PET-OMat-S (machine-learned potential) run on HfTi2B4 (Immm), Nb substituting for Ti, 1 in 10 finished: energy of substitution = 0.06 eV
PBEsol+DMFT run on MnFeSi (P3m1) (remark: not the ground state) finished: largest long-lived d-shell local moment in the paramagnetic state = 2.392 Bohr magnetons, largest unscreened (instantaneous) d-shell local moment = 2.806 Bohr magnetons